Calculated properties

rev-vdW-DF2 run on solid Sm(C5H4SiMe3)3 (C5H4SiMe3 has SMILES C[Si](C)(C)c1cc[cH-]c1), crystal type: molecular, space group: Pbca, formula units per cell: 8 finished: d_avg(Sm–C) = 2.741 angstrom, shortest intermolecular carbon–hydrogen contact distance = 2.68 angstrom, shortest intermolecular d(H···H) = 2.19 angstrom, shortest intermolecular d(C···C) = 3.46 angstrom